CoRu2Fe in P4/mmm by LDA -> density of states within about 0.2 eV of the Fermi energy 1.263 states/eV per atom, Fermi-surface average of v$_{F}$ 3.881 10⁵ m/s, largest local spin magnetic moment μ$_{spin}$ 0.172 Bohr magnetons
CoNiAgCu in Pmm2 by PBEsol -> density of states within about 0.2 eV of the Fermi energy 1.141 states/eV per atom, Fermi-surface average of v$_{F}$ 2.414 10⁵ m/s, spin polarization near E$_{F}$ -65.05 %, G$_{Hill}$ 57.43 GPa, VRH Young's modulus 155.0 GPa, largest local spin magnetic moment μ$_{spin}$ 1.659 Bohr magnetons
Hg2CuTi-type Ti$_{2}$FeGa, -1.2% uniaxial strain along [111] by r2SCAN -> density of states within about 0.2 eV of the Fermi energy 1.613 states/eV per atom, Fermi-surface average of v$_{F}$ 1.518 10⁵ m/s, E(ε) − E(0) 0.675 meV atom⁻¹, σ$_{uniaxial}$ (tensile > 0) -1.469 GPa
Nb$_{2}$MoS$_{2}$Se$_{4}$ in P3m1, +2.4% uniaxial strain along [11-20] by rev-vdW-DF2 -> density of states within about 0.2 eV of the Fermi energy 0.617 states/eV per atom, E(ε) − E(0) 4.797 meV atom⁻¹, σ$_{uniaxial}$ (tensile > 0) 3.058 GPa
Ge$_{3}$S$_{2}$Te$_{4}$ in P3m1, -1% biaxial strain in the (0001) plane by HSE06 -> density of states within about 0.2 eV of the Fermi energy 0.517 states/eV per atom
NiPd$_{2}$Fe in P4/mmm, -1% biaxial strain in the (001) plane by LDA -> density of states within about 0.2 eV of the Fermi energy 0.894 states/eV per atom, spin polarization near E$_{F}$ -63.00 %, largest local spin magnetic moment μ$_{spin}$ 2.995 Bohr magnetons, magnetocrystalline anisotropy K per atom (K > 0 for an easy axis) -0.032 meV atom⁻¹, magneto-crystalline anisotropy energy (MAE) per volume (positive values favour an easy axis) -0.394 MJ/m³, local orbital moment on the most magnetic species 0.097 Bohr magnetons
V$_{4}$InAlC$_{2}$ in P$\bar{6}$m2, at 3 GPa by PBEsol -> density of states within about 0.2 eV of the Fermi energy 0.586 states/eV per atom
PtCu$_{6}$Ga in P$\bar{6}$m2 by PBEsol (remark: doubtful) -> density of states within about 0.2 eV of the Fermi energy 0.333 states/eV per atom
Mn$_{2}$SnPb$_{3}$ in Fmm2, +1.2% biaxial strain in the (001) plane by PBEsol -> density of states within about 0.2 eV of the Fermi energy 0.823 states/eV per atom, spin polarization near E$_{F}$ -27.02 %, largest local spin magnetic moment μ$_{spin}$ 3.168 Bohr magnetons, E(ε) − E(0) 2.593 meV atom⁻¹, average in-plane stress (tensile positive) 1.364 GPa
hexagonal Cr$_{2}$N, +1% uniaxial strain along [1-100] by r2SCAN -> density of states within about 0.2 eV of the Fermi energy 1.000 states/eV per atom, E(ε) − E(0) 0.877 meV atom⁻¹, σ$_{uniaxial}$ (tensile > 0) 3.378 GPa
Y$_{3}$Rh$_{2}$Pt in P4/mmm by PBEsol (remark: doubtful) -> density of states within about 0.2 eV of the Fermi energy 0.428 states/eV per atom
KPbTa2O6 in Fm-3m, No. 225 by HSE06 -> density of states within about 0.2 eV of the Fermi energy 0.184 states/eV per atom
Mn$_{4}$PAs$_{3}$ in Pm, +1.2% uniaxial strain along [001] by PBEsol -> density of states within about 0.2 eV of the Fermi energy 0.548 states/eV per atom, spin polarization near E$_{F}$ -52.62 %, largest local spin magnetic moment μ$_{spin}$ 1.654 Bohr magnetons, E(ε) − E(0) 1.286 meV atom⁻¹, σ$_{uniaxial}$ (tensile > 0) 2.576 GPa
Zn$_{2}$SnAs$_{3}$ in Cm by rSCAN -> density of states within about 0.2 eV of the Fermi energy 0.399 states/eV per atom
Ru$_{2}$CoNiAl$_{4}$ in P4mm by r2SCAN -> density of states within about 0.2 eV of the Fermi energy 0.522 states/eV per atom, G$_{Hill}$ 117.8 GPa, VRH Young's modulus 295.4 GPa, elastic constant C$_{11}$ 319.8 GPa, elastic constant C$_{12}$ 139.3 GPa, elastic constant C$_{13}$ 132.4 GPa
Nb$_{5}$Mo in Cmmm, at 16 GPa by r2SCAN -> density of states within about 0.2 eV of the Fermi energy 1.074 states/eV per atom
HfH4 in C2/c, at 2 GPa by r2SCAN-L -> density of states within about 0.2 eV of the Fermi energy 0.046 states/eV per atom
Ti$_{5}$Cu$_{3}$Al$_{2}$ in P3m1 by LDA -> density of states within about 0.2 eV of the Fermi energy 0.827 states/eV per atom
Ti3VN4 in Cmmm, -2.25% biaxial strain in the (001) plane, other dimensions held by PBEsol -> density of states within about 0.2 eV of the Fermi energy 0.435 states/eV per atom, E(ε) − E(0) 22.97 meV atom⁻¹, average in-plane stress (tensile positive) -18.93 GPa
Ti5Ta in P-62m by WC -> density of states within about 0.2 eV of the Fermi energy 1.524 states/eV per atom
CoB in Pnma, +1.5% biaxial strain in the (100) plane by TM -> density of states within about 0.2 eV of the Fermi energy 0.190 states/eV per atom, E(ε) − E(0) 5.239 meV atom⁻¹, average in-plane stress (tensile positive) 7.717 GPa
Zr$_{2}$FeCo$_{2}$ in Immm by WC -> density of states within about 0.2 eV of the Fermi energy 1.030 states/eV per atom, spin polarization near E$_{F}$ -12.34 %, largest local spin magnetic moment μ$_{spin}$ 2.198 Bohr magnetons
Mn3FeB3C in Pm, +0.8% biaxial strain in the (001) plane by TASK -> density of states within about 0.2 eV of the Fermi energy 0.335 states/eV per atom, spin polarization near E$_{F}$ 14.70 %, largest local spin magnetic moment μ$_{spin}$ 2.795 Bohr magnetons
MnAgCuAl in F$\bar{4}$3m, -1% biaxial strain in the (001) plane by PBEsol -> density of states within about 0.2 eV of the Fermi energy 0.341 states/eV per atom, Fermi-surface average of v$_{F}$ 7.644 10⁵ m/s, spin polarization near E$_{F}$ -7.84 %, largest local spin magnetic moment μ$_{spin}$ 3.530 Bohr magnetons, magnetocrystalline anisotropy K per atom (K > 0 for an easy axis) -0.002 meV atom⁻¹, magneto-crystalline anisotropy energy (MAE) per volume (positive values favour an easy axis) -0.025 MJ/m³